Simulation summary

Formula; Symmetry; System; Functional; Remark; Result
Ca6MgCd3In2; I4mm; on the lattice of Ca6MgCd3Al2; r²SCAN; without LO-TO splitting; highest optical phonon frequency at Γ 219 cm^-1
orthorhombic Zr-Ru-Au-Zn compound ZrRuAuZn; Pmmm, no. 47; -; GGA-PBEsol; -; "mean density of states in a window of roughly ±0.2 eV centred on EF 0.530 states/eV per atom; average Fermi velocity 4.367 10⁵ m/s; G_Hill 54.03 GPa; modulus of elasticity (Hill average) 147.2 GPa; unscreened plasma energy averaged over polarisation directions 4.502 eV; product of resistivity and electron mean free path, averaged over directions 12.14 10⁻¹⁶ Ω m²"
rhombohedral ordered CoGeS₀.₅Te₁.₅; R3m, no. 160; -; HSE; -; calculated band gap 0.00 eV
orthorhombic Ta-W compound TaW; Cmme, no. 67; -; DFT-LDA; -; volume 16.1 Å³/atom